We ran r2SCAN+rVV10 on an unsupported (-101) nanosheet comprising 12 cationic layers of m-Hf0.5Zr0.5O2 (P21/c) (alternating Hf and Zr planes, bare surfaces) (remark: not checked against measurements) and found that its mean bond length of O bound to 2 cations (at the surface) is 2.01 Å, its mean Bader charge of O bound to 2 cations (at the surface) is -1.27 e, its mean bond length of O bound to 3 cations (at the surface) is 2.11 Å and its mean Bader charge of O bound to 3 cations (at the surface) is -1.31 e.